diamond cubic Si, substitutional Li (LiSi), charge -1, 2 unpaired electrons, no free-carrier scattering, 1e20 defects/cm³ | HSE06 (partly with r2SCAN force constants) + T-matrix and Boltzmann transport (remark: the same calculation in r2SCAN missed its lab check on dopants that give free carriers; leaves out scattering by the defect's spin or reorientation; rough, as its electronic state depends on the k-points; rough, as an atom is too loosely held to be harmonic) | average phonon-defect scattering rate at 1 THz due to force-constant changes only 11 ns⁻¹ | average phonon-defect scattering rate at 1.5 THz due to force-constant changes only 7.3 ns⁻¹ | average phonon-defect scattering rate at 2 THz due to force-constant changes only 40 ns⁻¹ | average phonon-defect scattering rate at 3 THz due to force-constant changes only 280 ns⁻¹ | average phonon-defect scattering rate at 4 THz due to force-constant changes only 150 ns⁻¹ | average phonon-defect scattering rate at 6 THz due to force-constant changes only 180 ns⁻¹
low-density non-crystalline InGaZnO4 (mass density 5.53 g/cm³), O atom (neighbours Ga at 1.87 Å (which has 4 O), Zn at 2.01 Å (4 O), In at 2.14 Å (5 O), In at 2.43 Å (5 O)), defect-free, quenched sample 4, 1 eV broadening, energy scale calibrated to ZnO's measured peak | LAK with a full core hole on r2SCAN geometries (remark: not checked against measurements; a learned potential made the glass) | O K-edge absorption intensity at the top of peak 1 of 3 (as a cross section) 1.00 Mb | oxygen K-edge photoabsorption cross section at peak 2 of 3 1.08 Mb | O K-edge XANES peak cross-section (peak 3 of 3) 0.62 Mb
Au (space group Fm-3m), free-standing 1.17 nm thick (110) film, 8 atomic layers | PBEsol + non-self-consistent spin-orbit coupling on rescaled r2SCAN geometries | density of states at the Fermi level 0.314 states/(eV atom)
dehydrated amorphous SiO2 with 1.4 free OH groups per nm² and strained, exposed Si atoms, reaction O-H* + SiMe3(NMe2) → O-SiMe3* + HNMe2 (SiMe3(NMe2) = (dimethylamino)trimethylsilane), 1.45 nm² cell, gas at 10 Pa | transition-state theory on HSE06-D3(BJ)//r2SCAN+rVV10 (remark: r2SCAN+rVV10 missed its lab check on sticking probabilities; one patch of a glass that a learned potential made; the slab has a lower form; with estimated vibrations) | log10(k/s⁻¹) from the adsorbed state at 250 °C 1.2
Si-terminated NiSi2(111) slab with adsorbed cyclo[C(CH)CCCHCH] | RPBE//rev-vdW-DF2 (remark: the same calculation in rev-vdW-DF2 missed its lab check) | formation energy ΔEf with respect to gaseous CH4 and H2 9.96 eV
clean GaN(10-10), ordered monolayer of the thiol C8H18S (R-SH → RS* + H*, R = octyl, H* on a surface anion), 4.06 molecules per nm², 2 per cell | optB88-vdW on rev-vdW-DF2 geometries (remark: not checked against measurements) | reaction energy per molecule relative to the uncoated surface and gas-phase molecules (negative = favorable) -3.64 eV
a-InGaZnO (In:Ga:Zn = 2:1:2), Zn atom (bonded to 4 O at 1.91 to 2.02 Å), defect-free, quenched sample 2 | LAK on r2SCAN geometries (remark: such values missed their lab check; a learned potential made the glass) | ⁶⁷Zn C_Q 26.3 MHz
2×1-reconstructed Si(001), otherwise H-terminated, reaction Si2H6(g) → SiH3* + SiH3* (dissociative adsorption) at the two atoms of one dimer (bare Ge and bare Ge), 2.36 nm² cell | RPBE//r2SCAN+rVV10 (remark: r2SCAN+rVV10 missed its lab check on barriers) | Ea from the adsorbed state 0.94 eV | ΔETS with reactants at infinite separation as reference 1.11 eV | reverse barrier 2.44 eV | energetic span of the reaction path (largest rise from any state to a later one) 1.11 eV
AlH(N(CH3)2)* → Al(N(CH3)2)* + H* on the Al/Sc-terminated Al3Sc(111) surface | RPBE//rev-vdW-DF2 (remark: this method puts whole depositions too far uphill) | ΔEr (each adsorbed species calculated separately) -0.30 eV
bare RuAl(110), surface Al atom (bonded to 6 Ru and 3 Al, and to C and S of the adsorbate; 0.2 Å below the adsorbate-free surface's top heavy atom) beside reacted thiophene (rearranged), coverage 1.00 per nm² | RPBE ΔSCF on r2SCAN+rVV10 geometries (remark: its lab check passed, but had no case like this; other products may be lower) | ΔBE(Al 2p3/2) vs. the substrate peak 0.52 eV
pristine TiN(100), reaction [C4H10O3Si]H* + MoCl5 → [C4H10O3Si]MoCl4* + HCl at a full inhibitor layer of butyltrihydroxysilane (bound by Si(nBu)(OH)3 → SiC4H11O3* + ½ H2; 5.6 per nm²), less one molecule per cell,, 1.78 nm² cell, gas at 10 Pa | transition-state theory on r2SCAN+rVV10 (remark: not checked against measurements; with estimated vibrations) | decadic logarithm of the reverse reaction rate constant, k in s⁻¹, at 400 °C 10.4 | log10 of the reaction probability per surface collision at 400 °C -3.6
hexagonal La2O3 (space group P-3m1, trigonal), Mn substituting for La (MnLa), net spin 1 μB at charge +3 and 2 μB at charge +2 | DD-r2SCAN + one-dimensional multiphonon theory with HSE06 coupling (remark: the spin is unsure; may be a broken-symmetry spin state; the host also self-traps holes; such values missed their lab check badly, and real capture can be far faster) | direct multiphonon hole capture cross-section at 300 K, charge state +2 2.8e-18 cm²
Si–N bond scission by HF in water for the SiH(NH2)2–NHSiH3 cluster model of H-rich SiN_x or polysilazane, 3 further explicit waters, etchant at 1 mol/L, associative path | r2SCAN-D4/SMD//B3LYP-D4 (remark: this method missed its lab check) | ΔG(INT4) vs. separated reactants (adduct, 25 °C) -35.9 kJ mol⁻¹ | Gibbs energy of the fifth transition state relative to the separated reactants (Si-N breaks and H transfer, 25 °C) -26.4 kJ/mol | ΔG(separated reactants → product complex) at 25 °C -99.0 kJ mol⁻¹
Xe + Hg system (two neutral atoms in free space), lowest electronic state found, the interaction energy over the bare nuclei's repulsion | scalar-relativistic r2SCAN (remark: not checked against measurements) | Coulomb screening function at an internuclear distance of 0.9 Å 0.00846 | Coulomb screening function at an internuclear distance of 1 Å 0.00598 | Coulomb screening function at an internuclear distance of 1.1 Å 0.00423 | Coulomb screening function at an internuclear distance of 1.2 Å 0.00301 | Coulomb screening function at an internuclear distance of 1.3 Å 0.00217 | Coulomb screening function at an internuclear distance of 1.4 Å 0.00158
clean monoclinic HfO2(001), ordered monolayer of the phosphonic acid C10H6F17O3P (R-PO(OH)2 → RPO3H* + H*, R = 1H,1H,2H,2H-perfluorodecyl, H* on a surface anion) | optB88-vdW on rev-vdW-DF2 geometries (remark: this kind of calculation missed its lab check; at one density or more, includes a rearrangement of the surface; at one density or more, protons moved, so the layer isn't quite the equation's product; at one density or more, the reference surface relaxed to a lower form) | most stable coverage by energy per molecule (among 1.9, 2.53 and 3.79) 1.90 molecules/nm²
aqueous reaction with reactants NH3 and Si(OH)(OSiH3)3 and products Si(NH2)(OSiH3)3 and H2O, undissociated molecules at 1 mol/L in pure water, no explicit solvent | DLPNO-CCSD(T)/CBS//B3LYP-D4 plus ωB97M-V/SMD solvation (remark: checked against only a few measurements) | ΔG_rxn at 25 °C 45.5 kJ mol⁻¹